Task: estimate the DFT-r2SCAN result for cleavage along a (111) plane doped with Pd at Rh sites in Rh (space group Fm-3m) (1 Pd per 4 primitive in-plane unit cells (planar density 4.0 × 10¹⁴ cm⁻²), electrically neutral cell, fracture plane between layers initially 2.19 Å apart) (remark: r2SCAN probably overstates the clean faces' magnetism).
Answer: rigid separation energy (rigidly separated, far apart) 4.298 J/m²